Computed values

- Rh2B (Pnma): MACE-MPA-0 (machine-learned potential) (remark: doubtful: it relaxed to a cell whose proportions differ from the given one's by over 8%) ΔHf -0.22 eV/atom
- orthorhombic In4AlP4Sb (Imm2): LDA (remark: doubtful: it includes the strain energy of another functional's geometry) ΔHf -0.23 eV/atom
- monoclinic PtPdSe4 (C2/m): LDA (remark: doubtful: it includes the strain energy of another functional's geometry) ΔHf -0.31 eV/atom
- hexagonal MgScGa (P-62m): PBEsol ΔHf -0.44 eV/atom
- monoclinic NbCr2Se6 (C2/m), free-standing 2D crystal, 1-layer slab: vdW-DF2 (remark: doubtful: it includes the strain energy of another functional's geometry) ΔHf -0.49 eV/atom
- orthorhombic ScFe2CP (Cmcm): r²SCAN ΔHf -0.60 eV/atom
- monoclinic La3Ni4Si2 (C2/m): HSE06 (remark: doubtful: it includes the strain energy of another functional's geometry) ΔHf -0.60 eV/atom
- Co3NiSe8 (C2/m): HSE06 (remark: doubtful: it includes the strain energy of another functional's geometry) ΔHf -0.29 eV/atom
- hexagonal Hf3O (P6322): BLYP (remark: doubtful: it includes the strain energy of another functional's geometry) ΔHf -1.34 eV/atom
- Ta2NbCN2 (P3m1): r²SCAN ΔHf -1.01 eV/atom
- W2VMoS2Te5Se (P1): SG4 (remark: doubtful: it includes the strain energy of another functional's geometry) ΔHf -0.41 eV/atom
- triclinic CsGeTaS5 (P-1): r²SCAN ΔHf -1.05 eV/atom
- monoclinic SnPt2STe2Se3 (Cm): HSE06+D3(BJ) (remark: doubtful: it includes the strain energy of another functional's geometry) ΔHf -0.39 eV/atom
- tetragonal Ti3Ge2 (P4/mbm): MACE-MPA-0 (machine-learned potential) ΔHf -0.65 eV/atom
- BaSrPBr (R3m): PET-OMat-S+D3(BJ) (machine-learned potential) ΔHf -1.70 eV/atom
- tetragonal CoSnPb (P4/mbm): r2SCAN+rVV10 ΔHf 0.23 eV/atom
- rhombohedral RhPt4 (R-3m): AM05 (remark: doubtful: it includes the strain energy of another functional's geometry) ΔHf 0.01 eV/atom
- orthorhombic MgCdSSe (Pmc21): PBEsol ΔHf -0.95 eV/atom
- orthorhombic Pt7Cu5 (Pmm2): MACE-MPA-0 (machine-learned potential) ΔHf -0.13 eV/atom
- cubic La6NiSn2 (Fm-3m): LDA (remark: doubtful: it includes the strain energy of another functional's geometry) ΔHf -0.40 eV/atom
- orthorhombic WPd2Pt6 (Immm): mBEEF (remark: doubtful: it includes the strain energy of another functional's geometry) ΔHf -0.20 eV/atom
- tetragonal KLaSn2O6 (I-42m): PBEsol ΔHf -2.15 eV/atom
- AgCdHgAlS4 (Ama2): PET-OMat-S (machine-learned potential) ΔHf -0.52 eV/atom
- rhombohedral V2Nb3Ta2C7 (R3m): PBEsol ΔHf -0.59 eV/atom